Calculated properties

Task: estimate the r2SCAN+rVV10 result for a-Si0.75Al0.17Ge0.08O1.92 (remark: a learned potential made the glass).
Answer: mass density (ρ) 2.401 g/cm3, elastic modulus 66.575 GPa, average cation coordination 4.010, average bond length 1.651 Å and energy of formation -2.873 eV atom⁻¹

Task: estimate the r2SCAN+rVV10 result for a-Si0.63Ca0.37O1.63 (remark: a learned potential made the glass).
Answer: mass density (ρ) 2.70 g/cm3

Q: What does r2SCAN give for Co-Ga-B amorphous alloy (20 at.% Ga and 10 at.% B, balance Co) (remark: a learned potential made the glass; some cells are partly ordered)?
A: The mass density (ρ) is 8.44 g/cm3.

Q: What does r2SCAN give for a-Si0.68Al0.21B0.11O1.84 (remark: a learned potential made the glass)?
A: The ε(0) is 4.302.

Q: What does r2SCAN+rVV10 give for a-Sb0.47Te0.3Ge0.23 (remark: a learned potential made the glass; this method failed its lab check; its conductivities tend to be low)?
A: The AF thermal conductivity at 300 K is 0.159 W/mK and the α(300 K) is 0.126 mm²/s.

Q: What does r2SCAN+rVV10 give for amorphous Al77Y12K11 oxide (remark: a learned potential made the glass)?
A: The amorphous limit of thermal conductivity (Cahill–Pohl) at 300 K is 1.2 W/mK, the Cahill-Pohl minimum thermal conductivity at high temperature is 1.5 W/mK, the speed of sound (longitudinal) is 6.92 km/s and the transverse acoustic velocity is 3.83 km/s.

Task: estimate the r2SCAN+rVV10 result for amorphous Zr77Zn13Nb5Te5 oxide (remark: a learned potential made the glass).
Answer: average Born effective charge of Nb 5.79 e, average Born effective charge of O -2.53 e, average Born effective charge of Te 4.28 e, average Born effective charge of Zn 2.29 e and average Born effective charge of Zr 5.20 e

Task: estimate the r2SCAN result for a-InSnOx (In:Sn = 93:7) (remark: a learned potential made the glass).
Answer: ε(0) 15.915

Q: What does r2SCAN+rVV10 give for amorphous Hf58Sr29Al7Zr6 oxide (remark: a learned potential made the glass)?
A: The c_v (harmonic, 500 K) is 0.369 J/g·K and the c_v (harmonic, 600 K) is 0.380 J/g·K.

Q: What does r2SCAN+rVV10 give for a-In0.5Ga0.31W0.19O1.78 (remark: a learned potential made the glass; this method failed its lab check; its conductivities tend to be low)?
A: The κ_AF(100 K) is 0.393 W/mK, the κ_AF(150 K) is 0.505 W/mK, the κ_AF(200 K) is 0.579 W/mK, the κ_AF(250 K) is 0.631 W/mK, the κ_AF(400 K) is 0.712 W/mK and the κ_AF(500 K) is 0.738 W/mK.

Q: What does r2SCAN+rVV10 give for amorphous silicon yttrium aluminum oxynitride (Y/(Si+Y+Al) = 0.2, Al/(Si+Y+Al) = 0.12, N/(N+O) = 0.6) (remark: a learned potential made the glass; this method failed its lab check; its conductivities tend to be low)?
A: The AF thermal conductivity at 300 K is 1.01 W/mK and the α(300 K) is 0.484 mm²/s.

Task: estimate the r2SCAN+rVV10 result for a-Al0.78Ta0.14Zr0.08O1.68 (remark: a learned potential made the glass).
Answer: c_v (harmonic, 500 K) 0.701 J/g·K and c_v (harmonic, 600 K) 0.735 J/g·K

Task: estimate the r2SCAN result for amorphous W67N28P5 (remark: a learned potential made the glass).
Answer: c_v (harmonic, 500 K) 0.181 J/g·K and c_v (harmonic, 600 K) 0.185 J/g·K

Task: estimate the HSE06 result for a W(Ti) center in a-O-Sr-Ti (20 at.% Sr and 20 at.% Ti, balance O) (remark: this method failed its lab check; a learned potential made the glass).
Answer: standard deviation of the (+2/+1) charge transition level above the VBM across sites 0.24 eV, standard deviation of the (+1/0) charge transition level above the VBM across sites 0.12 eV and standard deviation of the (0/-1) charge transition level above the VBM across sites 0.23 eV

Q: What does HSE06 give for a C(i) center in a-O-In (40 at.% In, balance O) (remark: this method missed its lab check; a learned potential made the glass; only 2 of 5 sites gave a value)?
A: The site-to-site standard deviation of the vertical transition level (+2 → +3) relative to the valence band maximum is 0.09 eV and the site-to-site standard deviation of the vertical transition level (-2 → -1) relative to the valence band maximum is 0.08 eV.

Q: What does HSE06 give for a F(i) center in a-O-Ga (40 at.% Ga, balance O) (site-to-site average) (remark: this method failed its lab check; a learned potential made the glass)?
A: The acceptor ionization energy (0/-1) is 1.03 eV and the (0/-1) charge transition level below the CBM is 2.72 eV.

Q: What does r2SCAN give for amorphous Mo46Ni27W27 (remark: a learned potential made the glass)?
A: The c_v (harmonic, 500 K) is 0.223 J/g·K and the c_v (harmonic, 600 K) is 0.224 J/g·K.

Q: What does r2SCAN+rVV10 give for a-Te0.31Sb0.29Ge0.2Si0.2 (remark: a learned potential made the glass; this method failed its lab check; its conductivities tend to be low)?
A: The AF thermal conductivity at 300 K is 0.146 W/mK and the α(300 K) is 0.115 mm²/s.

Q: What does r2SCAN+rVV10 give for amorphous Al48Hf42Si5Zr5 oxynitride with 33% N (remark: a learned potential made the glass)?
A: The c_v (harmonic, 100 K) is 0.134 J/g·K, the c_v (harmonic, 150 K) is 0.212 J/g·K, the c_v (harmonic, 200 K) is 0.278 J/g·K, the c_v (harmonic, 250 K) is 0.331 J/g·K, the c_v (harmonic, 300 K) is 0.372 J/g·K and the c_v (harmonic, 400 K) is 0.427 J/g·K.

Q: What does r2SCAN give for Co0.71Ta0.18P0.11 amorphous alloy (remark: a learned potential made the glass)?
A: The c_v (harmonic, 500 K) is 0.310 J/g·K and the c_v (harmonic, 600 K) is 0.313 J/g·K.

Q: What does r2SCAN+rVV10 give for a-Sn0.41Zn0.39Ga0.2O1.51 (remark: a learned potential made the glass)?
A: The c_v (harmonic, 100 K) is 0.187 J/g·K, the c_v (harmonic, 150 K) is 0.274 J/g·K, the c_v (harmonic, 200 K) is 0.341 J/g·K, the c_v (harmonic, 250 K) is 0.391 J/g·K, the c_v (harmonic, 300 K) is 0.428 J/g·K and the c_v (harmonic, 400 K) is 0.474 J/g·K.

Task: estimate the r2SCAN result for amorphous Ca68Ti20Mg12 (remark: a learned potential made the glass; the alloy has partly unmixed; this method failed its lab check).
Answer: total thermal conductivity κ_tot at 600 K 14.3 W/mK

Task: estimate the r2SCAN+rVV10 result for a-Si0.68Li0.21Y0.11O1.63 (remark: a learned potential made the glass; this method failed its lab check; its conductivities tend to be low).
Answer: κ_AF(600 K) 1.04 W/mK

Q: What does a learned potential give for amorphous aluminum silicon oxynitride (Si/(Al+Si) = 0.36, N/(N+O) = 0.09)?
A: The mass density (ρ) is 2.712 g/cm3, the number of atoms per unit volume is 80.639 atoms/nm³ and the mean coordination of the cations is 4.224.